crystal; case; method; remark; r(Pt-O) at the TS, bond formed [angstrom]; Pt-O interatomic distance at the saddle point, shorter of two bonds the reaction breaks [angstrom]; r‡(Pt-O), longer of two cleaved bonds [angstrom]; ω_imag at the TS, lower bound on its absolute value [1/cm]
Pt(111) bearing 0.9 terrace O per nm²; etch step *PtO + *O → PtO2(g) (the Pt is an adatom, and takes O from the terrace), 1.07 nm² supercell; r2SCAN+rVV10; its electronic state is in doubt; 2.38; 2.03; 2.46; 290